Calculated properties

## P63/mmc Ti(0001) on P63/mmc Co(0001)
r2SCAN+rVV10 results
shortest interatomic distance across the interface: 2.37 Å

## Cmcm HfSi2(010) on Pnma SrY2O4(001)
r2SCAN+rVV10 results
shortest interatomic distance across the interface: 1.73 Å
interface dipole Δ: 1.70 eV

## P6$_{3}$/mmc AuSn(10$\bar{1}$0)/Pm$\bar{3}$m SrTiO$_{3}$(100) interface, fit 2
r2SCAN+rVV10 results
shortest interatomic distance across the interface: 2.11 Å
interface dipole Δ: 2.60 eV

## R$\bar{3}$m Bi$_{3}$Se$_{4}$(0001)/F$\bar{4}$3m AlSb(111)B interface
r2SCAN+rVV10 results
shortest interatomic distance across the interface: 2.36 Å
interface dipole Δ: 0.293 eV

## R$\bar{3}$m Ca$_{2}$PI(10$\bar{1}$1)/C2/c CaAl$_{4}$O$_{7}$(11$\bar{1}$) interface
r2SCAN+rVV10 results
shortest interatomic distance across the interface: 2.26 Å

## P2$_{1}$3 CoSi(100)/Pbam PbZrO$_{3}$(001) interface
r2SCAN+rVV10 results
shortest interatomic distance across the interface: 1.73 Å
interface dipole Δ: 1.49 eV

## I41/amd YSi2(001) on R-3m RbLuO2(0001)
r2SCAN+rVV10 results
shortest interatomic distance across the interface: 3.55 Å
interface dipole Δ: 3.15 eV

## Pm$\bar{3}$m VTc(110)/Fd$\bar{3}$m Ca$_{2}$Nb$_{2}$O$_{7}$(110) interface
r2SCAN+rVV10 results
shortest interatomic distance across the interface: 1.83 Å
interface dipole Δ: 1.07 eV

## Pm$\bar{3}$m FeCo(110)/Fm$\bar{3}$m NiO(100) interface
r2SCAN+rVV10 results
shortest interatomic distance across the interface: 2.00 Å
interface dipole Δ: 1.03 eV

## P63/mmc Zr(10-11) on F-43m CdS(110)
r2SCAN+rVV10 results
shortest interatomic distance across the interface: 2.45 Å
interface dipole Δ: -0.794 eV

## Fm$\bar{3}$m CaF$_{2}$(111)/I$\bar{4}$2d SiO$_{2}$(101) interface, fit 2
r2SCAN+rVV10 results
shortest interatomic distance across the interface: 1.60 Å

## Pm$\bar{3}$m TbMg(110)/F$\bar{4}$3m AlP(110) interface
r2SCAN+rVV10 results
shortest interatomic distance across the interface: 2.71 Å
interface dipole Δ: -0.861 eV

## Fm-3m Th(100) on Fm-3m SrO(100)
r2SCAN+rVV10 results
shortest interatomic distance across the interface: 2.58 Å
interface dipole Δ: 3.11 eV

## Pm$\bar{3}$m MgAu(100)/R$\bar{3}$c IrF$_{3}$(01$\bar{1}$2) interface, fit 2
r2SCAN+rVV10 results
shortest interatomic distance across the interface: 1.97 Å
interface dipole Δ: -3.73 eV

## Fm$\bar{3}$m ScN(100)/Fd$\bar{3}$m Si(100) interface, fit 3
r2SCAN+rVV10 results
shortest interatomic distance across the interface: 1.80 Å
interface dipole Δ: -1.82 eV

## P4/nmm NdSF(001)/Fd$\bar{3}$m Ge(100) interface
r2SCAN+rVV10 results
shortest interatomic distance across the interface: 2.50 Å
interface dipole Δ: -0.223 eV

## Pnma Ni$_{3}$B(010)/Cmcm SnSe(010) interface
r2SCAN+rVV10 results
shortest interatomic distance across the interface: 2.29 Å
interface dipole Δ: 0.454 eV

## Fm$\bar{3}$m ThGe(100)/I4$_{1}$/amd ZrSiO$_{4}$(110) interface
r2SCAN+rVV10 results
shortest interatomic distance across the interface: 2.31 Å
interface dipole Δ: -0.306 eV

## P6$_{3}$/mmc TaS$_{2}$(0001)/I4/mmm Ba$_{3}$In$_{2}$O$_{6}$(001) interface
r2SCAN+rVV10 results
shortest interatomic distance across the interface: 3.32 Å
interface dipole Δ: 1.63 eV

## P42/nmc HfO2(100) on P3221 SiO2(10-10)
r2SCAN+rVV10 results
shortest interatomic distance across the interface: 1.64 Å

## Fm$\bar{3}$m Au(111)/R$\bar{3}$m Bi$_{2}$Te$_{2}$S(0001) interface
r2SCAN+rVV10 results
shortest interatomic distance across the interface: 2.83 Å
interface dipole Δ: 0.877 eV

## P63/mcm Hf5Ge3(0001) on R-3m Bi2Te3(0001)
r2SCAN+rVV10 results
shortest interatomic distance across the interface: 2.89 Å
interface dipole Δ: -1.68 eV

## P21/c Co2Al9(101) on P-3m1 CaMg2As2(0001)
r2SCAN+rVV10 results
shortest interatomic distance across the interface: 2.43 Å
interface dipole Δ: 1.27 eV

## Fm-3m Pt(110) on Fd-3m MgAl2O4(110)
r2SCAN+rVV10 results
shortest interatomic distance across the interface: 2.01 Å
interface dipole Δ: 0.482 eV